{"formula": "Pb2MgO5", "sg": "Cmcm", "xc": "HSE06 hybrid DFT", "computed least direct gap [eV]": 1.76, "computed band gap with spin-orbit coupling [eV]": 1.46}
{"formula": "triclinic AlInAg₂SeS₃", "sg": "P1", "xc": "HSE06 hybrid DFT", "computed least direct gap [eV]": 2.09}